SrYLuF8 (C2) by r2SCAN meta-GGA → median energy of optical excitations 13.23 eV, mixing energy relative to SrY2F8 and SrLu2F8 in the C2/m structure 0.453 meV atom⁻¹
orthorhombic Pd3Ni2CoFe4Mn2 (Pmm2) by DFT (PBEsol) → theoretical density 9.263 g/cm^3, mean nearest-neighbour (NN) spacing 2.518 Å, lattice parameter a 2.668 Å, lattice parameter b 3.462 Å, lattice parameter c 16.09 Å, average distance d_avg from Ni to the 12 nearest atoms 2.560 Å
monoclinic Bi2AgS3Cl(0 1 0) surface (P21/m), d_slab = 7.9 Å by DFT (PBEsol) → mean nearest-neighbour (NN) spacing 2.535 Å, extent of the slab's atomic coordinates along the surface normal 6.813 Å, minimum interatomic distance 2.377 Å
monoclinic NiB (C2/c), Ga_B, 1 out of 16 by r2SCAN meta-GGA → substitution energy 1.90 eV